Simulation summary

Ba2ScInS5 (barium scandium indium sulfide) in Cmc2_1, #36, (100) surface plane, terminated by Ba2ScInS5 over Ba2ScInS5, from the bulk band edges
functional: r2SCAN+rVV10
EA: 2.98 eV

ZnAl2S4 in I-4, (110) surface, ending in half a plane of AlS2 over ZnAlS2, from the bulk band edges
functional: HSE06
EA: 3.71 eV